Calculated properties

| Compound | Case | Functional | Remark | Result |
|---|---|---|---|---|
| dried amorphous SiO2, with strained, exposed Si and 1.4 free OH per nm² | F atom (in CF2; bonded to C; one of 2 alike) of reacted CF2 (inserted into a surface Si-O bond), coverage 0.69 per nm² | PBEsol ΔSCF on r2SCAN+rVV10 geometries | its lab check passed, but had no case like this; one small patch, and a learned potential made the glass; the surface is metastable, as it has a lower form; other products may be lower | F 1s binding energy (referenced to the vacuum level of the adsorbate-free surface, calibrated to one measured line) 692.81 eV |
| Ru(0001), with a quarter layer of O in hcp hollows (2×2) | F atom (in C4F5; bonded to C; F-C 1.31 Å) of reacted hexafluorobutadiene (split into F (on Ru) and C4F5 (on O and Ru)), coverage 0.99 per nm² | RPBE ΔSCF on r2SCAN+rVV10 geometries | its lab check passed, but had no case like this; other products may be lower | binding energy of the F 1s photoemission line (zero at the Fermi level, calibrated using one measured line) 686.69 eV |
| hydroxylated m-HfO2(-111) slab with 2.3 singly coordinated and 2.3 bridge-bonded OH groups per nm² of surface | F atom (bonded to Cl) of intact adsorbed ClF3, coverage 0.76 per nm² | r2SCAN ΔSCF on r2SCAN+rVV10 geometries | its lab check passed, but had no case like this; partly dissociated, with a bond stretched by over 18%; at best metastable, as a reacted form is lower; less sure, as electrons probably drifted into a level that the hole pulls down | F 1s binding energy (referenced to the vacuum level of the adsorbate-free surface, calibrated to one measured line) 689.10 eV |
| hydroxylated α-Al2O3 (0001) facet with bridge-bonded OH at a surface concentration of 15.3/nm² | F atom (bonded to P) of intact adsorbed PF5, coverage 0.73 per nm² | HSE06 ΔSCF on r2SCAN+rVV10 geometries | its lab check passed, but had no case like this; at best metastable, as a reacted form is lower; a bond of the surface opens | F 1s binding energy (referenced to the vacuum level of the adsorbate-free surface, calibrated to one measured line) 690.82 eV |